Simulation summary

When quartz-type boron arsenate (P3₁21) is calculated with r2SCAN (remark: signs depend on the cell's orientation), the e11 is 0.19 C/m2 and the e14 is 0.10 C/m2.

When Ag₂F₅ (P1̄) (at 300 kelvin) is calculated with r2SCAN, the frequency below which phonons contribute 50% of κL is 42 cm^-1 and the frequency below which phonons contribute 90% of κL is 443 cm^-1.

When Ca₂SrO₃ (P3̄m1) is calculated with r2SCAN, the optical dielectric constant is 3.54, the ε_ionic is 11.7, the RI is 1.88, the birefringence magnitude is 0.001, the optical reflectivity at photon energies below Eg is 0.093 and the electronic polarizability is 9.76 Å³ per formula unit.

When K₃SbSeS₃ (R3c) (at 300 kelvin) is calculated with r2SCAN+rVV10, the phononic part of the thermal conductivity is 0.41 W/m·K, the isotopically pure κph is 0.42 W/m·K, the polycrystalline lattice thermal conductivity (100 nm grain size) is 0.40 W/m·K, the thermal diffusivity due to phonons is 0.31 mm²/s, the volumetric heat capacity at constant volume is 1.34 MJ/(m³ K) and the heat-capacity-weighted anharmonic linewidth (% of frequency) is 6.0.